First-principles data

CrB-type CaSi(001) slab, film thickness 11.7 Å | DFT (PBE) | mean distance to the nearest neighbour 2.748 Å | distance between the film's outermost nuclei 10.22 Å | shortest distance between two atoms 2.381 Å
VSSe in P3m1, No. 156, sheet, thickness 1 layer | PBE+D3(BJ) (remark: doubtful) | mean distance to the nearest neighbour 2.387 Å | height between the outermost atoms 3.067 Å | lattice constant a 3.218 Å
hcp Os(0001) slab, film thickness 13.0 Å | DFT (PBE) | mean distance to the nearest neighbour 2.644 Å | distance between the film's outermost nuclei 10.71 Å | shortest distance between two atoms 2.623 Å
TiTaO<sub>4</sub>(010) slab in Cmmm, No. 65, film thickness 10.2 Å | DFT (PBE) | mean distance to the nearest neighbour 1.968 Å | distance between the film's outermost nuclei 9.440 Å | shortest distance between two atoms 1.874 Å
NiPtGeSi, (110) film, t<sub>film</sub> ≈ 7 Å, surface ∥ parent {110}_tet, Hf replacing the outermost Ge | DFT (PBEsol) | mean distance to the nearest neighbour 2.349 Å | height between the outermost atoms 5.511 Å | distance from a replaced site to the nearest atom of the rest of the film 2.411 Å
Al<sub>2</sub>B<sub>3</sub>P<sub>5</sub>(010) slab in Cm, No. 8, film thickness 6.8 Å | DFT (PBEsol) | mean distance to the nearest neighbour 2.019 Å | distance between the film's outermost nuclei 6.160 Å | shortest distance between two atoms 1.906 Å
CuSnO2 in P4mm, sheet, 4 layers | rev-vdW-DF2 | mean distance to the nearest neighbour 2.024 Å | height between the outermost atoms 14.76 Å | mean spacing of the layers 4.403 Å
gamma''-FeN(110) slab, film thickness 10.5 Å | DFT (PBE) (remark: doubtful) | mean distance to the nearest neighbour 1.811 Å | distance between the film's outermost nuclei 9.162 Å | shortest distance between two atoms 1.759 Å
HfTa2NbC4 in C2/m, (010) surface, 6.3 Å film | DFT (r2SCAN) | mean distance to the nearest neighbour 2.111 Å | distance between the film's outermost nuclei 4.734 Å | shortest distance between two atoms 2.040 Å
hcp Y(10-11) slab in P6<sub>3</sub>/mmc, No. 194, film thickness 8.2 Å | DFT (PBEsol) | mean distance to the nearest neighbour 3.393 Å | distance between the film's outermost nuclei 5.626 Å | shortest distance between two atoms 3.378 Å
BiSbSTe<sub>2</sub>(010) slab in C2/m, No. 12, film thickness 6.3 Å | DFT (PBE) | mean distance to the nearest neighbour 2.708 Å | distance between the film's outermost nuclei 4.434 Å | shortest distance between two atoms 2.483 Å
beta-HgS in F-43m, (110) surface, 4.2 Å film | DFT (PBEsol) | mean distance to the nearest neighbour 2.464 Å | distance between the film's outermost nuclei 2.456 Å | shortest distance between two atoms 2.464 Å
MoTaN<sub>2</sub>(10-10) slab in P-3m1, No. 164, film thickness 7.4 Å | DFT (PBEsol) | mean distance to the nearest neighbour 2.121 Å | distance between the film's outermost nuclei 6.222 Å | shortest distance between two atoms 2.087 Å
monoclinic ordered In₀.₅Al₀.₂₅Ga₀.₂₅P in Cm, (010) facet, 10.1 Å thick film | DFT (r2SCAN) | mean distance to the nearest neighbour 2.396 Å | distance between the film's outermost nuclei 8.594 Å | shortest distance between two atoms 2.314 Å
MnCo2 in P-3m1, (0001) surface, 6.0 Å film | DFT (PBEsol) (remark: doubtful) | mean distance to the nearest neighbour 2.360 Å | distance between the film's outermost nuclei 3.808 Å | shortest distance between two atoms 2.360 Å
GaSb(110) slab, film thickness 13.2 Å | DFT (PBE) | mean distance to the nearest neighbour 2.681 Å | distance between the film's outermost nuclei 11.55 Å | shortest distance between two atoms 2.665 Å
MoSeTe in P6<sub>3</sub>mc, No. 186, sheet, thickness 1 layer | PBE+D3(BJ) | mean distance to the nearest neighbour 2.600 Å | height between the outermost atoms 3.498 Å | lattice constant a 3.393 Å
NiPd(100) slab in C2/m, No. 12, film thickness 13.0 Å | DFT (PBE) | mean distance to the nearest neighbour 2.539 Å | distance between the film's outermost nuclei 11.01 Å | shortest distance between two atoms 2.456 Å
SnSiO<sub>4</sub>(100) slab in P-42<sub>1</sub>m, No. 113, film thickness 4.4 Å | DFT-LDA | mean distance to the nearest neighbour 1.685 Å | distance between the film's outermost nuclei 3.994 Å | shortest distance between two atoms 1.623 Å
Co<sub>2</sub>CaAs<sub>2</sub>(100) slab in I4/mmm, No. 139, film thickness 4.0 Å | DFT (PBE) | mean distance to the nearest neighbour 2.329 Å | distance between the film's outermost nuclei 3.171 Å | shortest distance between two atoms 2.215 Å
WNbO<sub>4</sub>, (100) film, t<sub>film</sub> ≈ 11 Å, surface ∥ parent {110}_tet, Se replacing the outermost O | DFT (PBE) | mean distance to the nearest neighbour 2.074 Å | height between the outermost atoms 11.71 Å | distance from a replaced site to the nearest atom of the rest of the film 2.629 Å
gupeiite (Fe<sub>3</sub>Si), (110) surface plane, film thickness 4.0 Å | DFT (PBE) | mean distance to the nearest neighbour 2.403 Å | distance between the film's outermost nuclei 2.335 Å | shortest distance between two atoms 2.395 Å
vacancy-ordered double perovskite SnCs<sub>2</sub>Cl<sub>6</sub>(111) slab, film thickness 18.6 Å | DFT (PBE) | mean distance to the nearest neighbour 2.762 Å | distance between the film's outermost nuclei 15.29 Å | shortest distance between two atoms 2.470 Å
MoWN(110) slab in P2/m, No. 10, film thickness 7.4 Å | DFT (PBE) | mean distance to the nearest neighbour 2.099 Å | distance between the film's outermost nuclei 5.687 Å | shortest distance between two atoms 2.050 Å